The reaction HCl(g) → Cl(surface) + 1/2 H2(g) on Cl-adsorbed Cu(110) (θ = 2.8 Cl/nm², initially adsorbate-free surface) (A = 0.72 nm² per surface cell) was studied in RPBE//r2SCAN+rVV10 (remark: r2SCAN+rVV10 missed its lab check), where its mean reaction energy between zero coverage and this coverage equals -0.93 eV.